Computed values

[HSE] diamond-cubic germanium (Fd-3m), H–C defect pair (H(i)–C(Ge)), at the measured lattice, charge 0, spin 1/2, about C3v symmetry, nucleus: Ge with 4 Ge at 2.44 to 2.45 Å, 7.74 Å from the atom with the most spin, mean of 3 alike (remark: the isotropic part lacks core polarization): germanium-73 hyperfine tensor eigenvalue closest to zero = -3.33 MHz, ⁷³Ge A-tensor principal component (second largest in magnitude) = -3.46 MHz, largest-magnitude principal value of the ⁷³Ge hyperfine tensor = -4.60 MHz
[HSE] alpha-quartz GeO2 (P3121), F on O's site next to F on O's site, charge -1, spin 1/2, about C1 symmetry, nucleus: Ge with 2 O at 1.82 Å, 1 F at 1.83 Å and 1 Ge at 2.67 Å, with the most spin (remark: this charge is never the stable one; the isotropic part lacks core polarization): germanium-73 hyperfine tensor eigenvalue closest to zero = -665 MHz, ⁷³Ge A-tensor principal component (second largest in magnitude) = -667 MHz, largest-magnitude principal value of the ⁷³Ge hyperfine tensor = -695 MHz